DFT results

PET-OMAD-S (machine-learned potential) gives AlInZrV in P4mm, #99 a lowest optical phonon at the zone centre (negative if imaginary) of 109.5 cm⁻¹.
MACE-MPA-0 (machine-learned potential) gives Fe<sub>2</sub>Mn<sub>2</sub>Ge<sub>2</sub>N in C2/m, #12 a lowest optical phonon at the zone centre (negative if imaginary) of 82.44 cm⁻¹.
DFT-PBEsol gives TiRuIr2 in P4/mmm a lowest optical phonon at the zone centre (negative if imaginary) of 121.4 cm⁻¹.
DFT-HSE06 predicts that Ga<sub>2</sub>CuNiPd<sub>4</sub> in P4/mmm, #123 has a lowest optical phonon at the zone centre (negative if imaginary) of 32.47 cm⁻¹.
SOGGA gives BiCuCa in P6<sub>3</sub>mc, #186 a lowest optical phonon at the zone centre (negative if imaginary) of 72.11 cm⁻¹.
MACE-MPA-0 (machine-learned potential) gives WHfCSi in R3m, #160 a lowest optical phonon at the zone centre (negative if imaginary) of 97.68 cm⁻¹.
PET-OMat-S (machine-learned potential) gives HgCd3S2Se2 in R3m a lowest optical phonon at the zone centre (negative if imaginary) of 24.05 cm⁻¹.
SevenNet-0 (machine-learned potential) gives B<sub>7</sub>NP<sub>3</sub>As<sub>3</sub> in R3m, #160 a lowest optical phonon at the zone centre (negative if imaginary) of -345.8 cm⁻¹.
PET-OMat-S (machine-learned potential) predicts that Al<sub>3</sub>Ga<sub>2</sub>AsSb<sub>4</sub> in Cm, #8 has a lowest optical phonon at the zone centre (negative if imaginary) of 48.61 cm⁻¹.
SevenNet-0 (machine-learned potential) predicts that W2RhAl3 in R-3m has a lowest optical phonon at the zone centre (negative if imaginary) of 82.63 cm⁻¹.
PET-OMat-S (machine-learned potential) predicts that SnGaNi<sub>12</sub>Fe<sub>2</sub> in I4/mmm, #139 has a lowest optical phonon at the zone centre (negative if imaginary) of 106.0 cm⁻¹.
PET-MAD-S 1.6 (machine-learned potential) gives Ag2Au2Sn in P3m1 a lowest optical phonon at the zone centre (negative if imaginary) of 33.10 cm⁻¹.
PET-OMat-S (machine-learned potential) gives Co<sub>4</sub>FeTi in F-43m, #216 a lowest optical phonon at the zone centre (negative if imaginary) of 76.01 cm⁻¹.
DFT-PBEsol gives Mg2CdZnO4 in P3m1 (+1.2% biaxial strain in the (0001) plane) a lowest optical phonon at the zone centre (negative if imaginary) of 52.21 cm⁻¹.
DFT-PBEsol gives SnHgLi<sub>2</sub>S<sub>2</sub>Se<sub>2</sub> in Fmm2, #42 a lowest optical phonon at the zone centre (negative if imaginary) of 39.07 cm⁻¹.
DFT-PBEsol gives VTaGe in Imma, #74 a lowest optical phonon at the zone centre (negative if imaginary) of 98.53 cm⁻¹.